When Y4Mo2Al3C3 in C2/c, #15 is calculated with DFT (r2SCAN), the molybdenum electric field gradient (V_zz) is 7.17 ×10²¹ V/m², the Mo-site field-gradient asymmetry parameter is 0.84, the size of the Mo NMR quadrupolar coupling C_Q is 3.81 MHz and the Mo NQR frequency ν_NQR (highest line) is 1.03 MHz. When Ta2NbRh in Ama2 is calculated with DFT (r2SCAN), the niobium electric field gradient (V_zz) is 9.40 ×10²¹ V/m², the Nb-site field-gradient asymmetry parameter is 0.13, the size of the Nb NMR quadrupolar coupling C_Q is 72.7 MHz, the Nb NQR frequency ν_NQR (highest line) is 12.1 MHz, the rhodium electric field gradient (V_zz) is -0.83 ×10²¹ V/m² and the Rh-site field-gradient asymmetry parameter is 0.30.